First-principles data

[DFT (r2SCAN)] Au3Al2RhS6 in No. 12: mean distance from Rh to its 6 nearest neighbours = 2.368 Å, mean distance from Al to its 6 nearest neighbours = 2.400 Å